Computed values

crystal & method & remark & ΔE$_r$ (each adsorbed species calculated separately) [eV] \\
\hline
surface decomposition of Al(C$_2$H$_5$)$_2$I* to Al(C$_2$H$_5$)$_2$* + I* on the Al termination of Al$_3$Ta(110) & RPBE//rev-vdW-DF2 & this method puts whole depositions too far uphill & 0.09 \\
reaction MoCp(NH)* → MoCpN* + H* on Mo/N-terminated β-Mo2N(001) & RPBE//rev-vdW-DF2 & this method puts whole depositions too far uphill & 0.52 \\